DFT results

compound, symmetry, method, density of states within about 0.2 eV of the Fermi level [states/eV per atom], mean Fermi velocity [10⁵ m/s]
rhombohedral ordered CdSe₀.₅Te₀.₅, "R3̄m, No. 166", LDA, 0.325, 5.171